## ScPd2Ga (space group Fm-3m)
r2SCAN meta-GGA results
mass density: 8.55 g/cm³
energy relative to competing phases: -12 meV/atom
E_coh: 4.65 eV atom⁻¹
density of states at the Fermi energy: 0.47 per eV per atom

## NiSc2O4 (space group Pnma)
r2SCAN+U results
remark: the magnetic order is undecided
maximum local moment m_max: 1.67 μB
saturation magnetisation μ_0M_s: 0.00 T
magnetic energy difference ΔE = E_other − E_FM (lowest-energy other order): 0.0 meV per magnetic atom

## tetragonal Re2MoIrCu2S8 (space group I-42m)
r2SCAN meta-GGA results
net spin moment: 0.00 Bohr magnetons per atom

## CoS2 (space group Pa-3)
r2SCAN+rVV10 results
mass density: 4.90 g/cm³
E_coh: 4.22 eV atom⁻¹
density of states at the Fermi energy: 0.318 per eV per atom
observed: density 4.8 g/cm³ (cattierite)

## triclinic ScAg2Cl7 (space group P-1)
r2SCAN+rVV10 results
formation enthalpy: -1.33 eV atom⁻¹

## monoclinic Ge2WO5 (space group Cc)
r2SCAN meta-GGA results
mass density: 5.19 g/cm³
energy relative to competing phases: 68 meV/atom
E_coh: 5.52 eV atom⁻¹

## rhombohedral Cr2O3 (space group R32)
r2SCAN+U results
net spin moment: 0.00 Bohr magnetons per atom

## monoclinic Ni3Sr6NaO12 (space group C2)
r2SCAN+U results
maximum local moment m_max: 1.95 μB
saturation magnetisation μ_0M_s: 0.12 T

## monoclinic RuCrSbO7 (space group C2)
r2SCAN+U+rVV10 results
mass density: 6.10 g/cm³
density of states at the Fermi energy: 0.343 per eV per atom

## Mn2RuP (space group P4/mmm)
r2SCAN meta-GGA results
formation enthalpy: -0.27 eV atom⁻¹

## cubic BeNi (space group P213), (312) surface plane, no spin
r2SCAN meta-GGA results
surface energy: 2.49 J/m²

## monoclinic RhBa3As3 (space group P21/m), no spin
r2SCAN meta-GGA results
volume: 31.8 Å^3/atom

## monoclinic AuPtAgO2 (space group P2/m)
r2SCAN meta-GGA results
formation enthalpy: -0.37 eV atom⁻¹

## hexagonal Nb3S4 (space group P63/m)
r2SCAN+rVV10 results
net spin moment: 0.00 Bohr magnetons per atom

## triclinic RuFe3Ca2Si4 (space group P1), (1-12) surface plane
r2SCAN meta-GGA results
surface energy: 1.39 J/m²

## monoclinic VMg4O5 (space group C2/c)
r2SCAN+U results
bulk modulus B_0: 170 GPa

## Ti3MnZn2C (space group Fd-3m)
r2SCAN meta-GGA results
volume: 13.8 Å^3/atom

## Y2V3Ni (space group C2), no spin
r2SCAN meta-GGA results
mass density: 6.05 g/cm³
E_coh: 4.31 eV atom⁻¹
density of states at the Fermi energy: 1.16 per eV per atom

## SmMn2Ge2 (space group I4/mmm)
r2SCAN meta-GGA results
bulk modulus B_0: 84 GPa

## orthorhombic TiSO4 (space group Fmm2)
r2SCAN+U+rVV10 results
formation enthalpy: -2.22 eV atom⁻¹

## Ag2Te (space group Pnma), no spin
r2SCAN+rVV10 results
formation enthalpy: -0.07 eV atom⁻¹
observed: Ag2Te (orthorhombic): formation enthalpy -36 kJ/mol (298 K)

## monoclinic ZrO5C2 (space group C2/c)
HSE06+D3 results
calculated minimum direct band gap: 4.66 eV
mass density: 3.19 g/cm³

## orthorhombic RhZn2BiO5 (space group Pmmm)
r2SCAN+rVV10 results
net spin moment: 0.00 Bohr magnetons per atom

## orthorhombic MgSi5 (space group Cmcm)
r2SCAN meta-GGA results
volume: 20.4 Å^3/atom